First-principles data

α-quartz SiO2 in P3121 / DFT (r2SCAN) / density-of-states mass of the electrons 0.50 mₑ / density-of-states mass of the holes 11.70 mₑ / electrons' least distance to the next band, among the states near their edge 3.34 eV / electron mass in the lightest direction 0.50 mₑ / electron mass in the heaviest direction 0.51 mₑ / distance from the electrons' edge to the other spin's 0.00 eV [experiment: SiO2 (amorphous): electron mass 0.5 m_e (film, tunnelling effective mass, thermally grown thin oxide, Fowler-Nordheim tunnelling)]
Mg3Fe8Cr(SO4)8F8 in #2 / r²SCAN+U (remark: the magnetic order is undecided) / net moment 0.07 μB per atom